DFT results

At the hybrid DFT (HSE06) level, neutral C in an interstitial position in CrV₄Ti (C2/m) (24-atom simulation cell, with respect to the elemental phases) (remark: doubtful: it includes the strain energy of another functional's geometry) shows a ΔEf of -1.95 eV.
According to r2SCAN-L, a neutral Se monovacancy (site 4 of 4) in HgCd₅Se₄Te₂ (Cm) (36-atom simulation cell, with respect to the elemental phases) (remark: doubtful: it includes the strain energy of another functional's geometry) has a ΔEf of 2.67 eV.
At the DFT-LDA level, a neutral As monovacancy in UAsS (P4/nmm) (24-atom simulation cell, with respect to the elemental phases) shows a ΔEf of 1.38 eV.
According to PET-OMat-S (machine-learned potential), a neutral Ni vacancy (site 2 of 4) in CoPd2Ni9 (P4/mmm) (48-atom cell, from the pure elements) has a ΔEf of 1.21 eV.